First-principles data

(130) Zr$_{4}$GaN$_{2}$ surface [Cmcm, orthorhombic] / RPBE (remark: on (130), next to Ga and Zr) / dissociation barrier of adsorbed N$_{2}$ (RPBE): 1.24 eV / RPBE energy of N$_{2}$ fragments coadsorbed on neighboring sites: -3.72 eV
Zr5CrSb2 [I4/mcm], (100) surface / RPBE (remark: on (100), next to Cr and Zr) / dissociation barrier of adsorbed N$_{2}$ (RPBE): 1.22 eV / RPBE energy of N$_{2}$ fragments coadsorbed on neighboring sites: -2.93 eV
(100) ScHf$_{3}$Si$_{4}$ surface [Pmm2, orthorhombic] / RPBE (remark: on the HfSi side of (100), next to Hf) / dissociation barrier of adsorbed N$_{2}$ (RPBE): 0.41 eV / RPBE energy of N$_{2}$ fragments coadsorbed on neighboring sites: -3.97 eV
(0001) Na$_{2}$MgSn surface [P6$_{3}$/mmc, hexagonal] / RPBE (remark: on (0001), next to Mg, Na and Sn) / dissociation barrier of adsorbed N$_{2}$ (RPBE): 3.88 eV / dissociative adsorption barrier of gas-phase N$_{2}$ (RPBE): 3.80 eV / RPBE energy of N$_{2}$ fragments coadsorbed on neighboring sites: 2.18 eV / E$_{TS}$ for N$_{2}$ dissociation in RPBE: 3.802 eV
Mn3Co4Ga [I4/mmm], (001) surface / RPBE (remark: on the Co side of (001), next to Co and Mn) / dissociation barrier of adsorbed N$_{2}$ (RPBE): 1.00 eV / dissociative adsorption barrier of gas-phase N$_{2}$ (RPBE): 0.53 eV / RPBE energy of N$_{2}$ fragments coadsorbed on neighboring sites: -1.55 eV / E$_{TS}$ for N$_{2}$ dissociation in RPBE: 0.531 eV
(010) TaRe$_{2}$B surface [Cmcm, orthorhombic] / RPBE (remark: on (010), next to Re and Ta) / dissociation barrier of adsorbed N$_{2}$ (RPBE): 0.32 eV / RPBE energy of N$_{2}$ fragments coadsorbed on neighboring sites: -2.42 eV
SrZn [Pnma], (101) surface / RPBE (remark: on (101), next to Sr and Zn) / dissociation barrier of adsorbed N$_{2}$ (RPBE): 1.15 eV / dissociative adsorption barrier of gas-phase N$_{2}$ (RPBE): 1.04 eV / RPBE energy of N$_{2}$ fragments coadsorbed on neighboring sites: -0.78 eV / E$_{TS}$ for N$_{2}$ dissociation in RPBE: 1.043 eV
(110) Zr$_{10}$ReSb$_{5}$ surface [I422, tetragonal] / RPBE (remark: on the Zr side of (110), next to Zr) / dissociation barrier of adsorbed N$_{2}$ (RPBE): 0.81 eV / E$_{TS}$ for N$_{2}$ dissociation in RPBE: -2.351 eV / RPBE energy of N$_{2}$ fragments coadsorbed on neighboring sites: -5.21 eV
CaHfRu6B4 [Pmmm], (001) surface / RPBE (remark: on the CaRu side of (001), next to Ca and Ru) / dissociation barrier of adsorbed N$_{2}$ (RPBE): 1.32 eV / dissociative adsorption barrier of gas-phase N$_{2}$ (RPBE): 0.20 eV / RPBE energy of N$_{2}$ fragments coadsorbed on neighboring sites: -0.51 eV / E$_{TS}$ for N$_{2}$ dissociation in RPBE: 0.198 eV
(11-3) YNi$_{3}$Si$_{2}$ surface [C2/m, monoclinic] / RPBE (remark: on (11−3), next to Ni, Si and Y) / dissociation barrier of adsorbed N$_{2}$ (RPBE): 1.69 eV / dissociative adsorption barrier of gas-phase N$_{2}$ (RPBE): 1.44 eV / RPBE energy of N$_{2}$ fragments coadsorbed on neighboring sites: 0.21 eV / E$_{TS}$ for N$_{2}$ dissociation in RPBE: 1.437 eV
(0001) La$_{4}$Ir$_{2}$Br surface [R-3m, rhombohedral] / RPBE (remark: on (0001), next to Ir and La) / dissociation barrier of adsorbed N$_{2}$ (RPBE): 1.41 eV / dissociative adsorption barrier of gas-phase N$_{2}$ (RPBE): 1.25 eV / RPBE energy of N$_{2}$ fragments coadsorbed on neighboring sites: -0.59 eV / E$_{TS}$ for N$_{2}$ dissociation in RPBE: 1.253 eV
Hf4NbN4 [I4/m], (001) surface / RPBE (remark: on (001), next to Hf and Nb) / dissociation barrier of adsorbed N$_{2}$ (RPBE): 0.47 eV / RPBE energy of N$_{2}$ fragments coadsorbed on neighboring sites: -1.31 eV
(10-14) ErNiP surface [P6$_{3}$/mmc, hexagonal] / RPBE (remark: on (10−14), next to Er, Ni and P) / dissociation barrier of adsorbed N$_{2}$ (RPBE): 2.01 eV / dissociative adsorption barrier of gas-phase N$_{2}$ (RPBE): 1.39 eV / RPBE energy of N$_{2}$ fragments coadsorbed on neighboring sites: -0.48 eV / E$_{TS}$ for N$_{2}$ dissociation in RPBE: 1.39 eV
(01-12) FeCoAl surface [P3m1, trigonal] / RPBE (remark: on the first side of (01−12), next to Al, Co and Fe) / dissociation barrier of adsorbed N$_{2}$ (RPBE): 1.51 eV / dissociative adsorption barrier of gas-phase N$_{2}$ (RPBE): 1.06 eV / RPBE energy of N$_{2}$ fragments coadsorbed on neighboring sites: -1.06 eV / E$_{TS}$ for N$_{2}$ dissociation in RPBE: 1.057 eV
(100) ZrZn surface [Pm-3m, cubic] / RPBE (remark: on the Zr side of (100), next to Zr) / dissociation barrier of adsorbed N$_{2}$ (RPBE): 0.60 eV / RPBE energy of N$_{2}$ fragments coadsorbed on neighboring sites: -4.93 eV / E$_{TS}$ for N$_{2}$ dissociation in RPBE: -3.099 eV
(10-11) Ca$_{2}$Rh$_{3}$Si surface [R-3m, rhombohedral] / RPBE (remark: on (10−11), next to Ca and Rh) / dissociation barrier of adsorbed N$_{2}$ (RPBE): 2.62 eV / dissociative adsorption barrier of gas-phase N$_{2}$ (RPBE): 1.73 eV / RPBE energy of N$_{2}$ fragments coadsorbed on neighboring sites: 1.20 eV / E$_{TS}$ for N$_{2}$ dissociation in RPBE: 1.734 eV
(0001) Ti$_{6}$GaSi surface [P-6m2, hexagonal] / RPBE (remark: on the Ti3Si side of (0001), next to Ti) / dissociation barrier of adsorbed N$_{2}$ (RPBE): 0.97 eV / E$_{TS}$ for N$_{2}$ dissociation in RPBE: -0.988 eV
HfZrN [P3m1], (10-11) surface / RPBE (remark: on the HfN side of (10−11), next to Hf and Zr) / dissociation barrier of adsorbed N$_{2}$ (RPBE): 0.42 eV / RPBE energy of N$_{2}$ fragments coadsorbed on neighboring sites: -4.99 eV
(0001) Y$_{4}$Ir$_{2}$Cl surface [R-3m, rhombohedral] / RPBE (remark: on (0001), next to Ir and Y) / dissociation barrier of adsorbed N$_{2}$ (RPBE): 1.11 eV / dissociative adsorption barrier of gas-phase N$_{2}$ (RPBE): 0.87 eV / RPBE energy of N$_{2}$ fragments coadsorbed on neighboring sites: -0.87 eV / E$_{TS}$ for N$_{2}$ dissociation in RPBE: 0.872 eV
Ni3Pt7 [C2/m], (11-2) surface / RPBE (remark: on (11−2), next to Ni and Pt) / dissociation barrier of adsorbed N$_{2}$ (RPBE): 2.74 eV / dissociative adsorption barrier of gas-phase N$_{2}$ (RPBE): 2.66 eV / RPBE energy of N$_{2}$ fragments coadsorbed on neighboring sites: 1.06 eV / E$_{TS}$ for N$_{2}$ dissociation in RPBE: 2.662 eV
(111) Pu$_{3}$InN surface [Pm-3m, cubic] / RPBE (remark: on (111), next to Pu) / dissociation barrier of adsorbed N$_{2}$ (RPBE): 0.73 eV / dissociative adsorption barrier of gas-phase N$_{2}$ (RPBE): 0.21 eV / E$_{TS}$ for N$_{2}$ dissociation in RPBE: 0.206 eV
(510) Ni$_{7}$Si$_{3}$ surface [C2/m, monoclinic] / RPBE (remark: on (510), next to Ni and Si) / dissociation barrier of adsorbed N$_{2}$ (RPBE): 2.86 eV / dissociative adsorption barrier of gas-phase N$_{2}$ (RPBE): 2.62 eV / RPBE energy of N$_{2}$ fragments coadsorbed on neighboring sites: 1.37 eV / E$_{TS}$ for N$_{2}$ dissociation in RPBE: 2.622 eV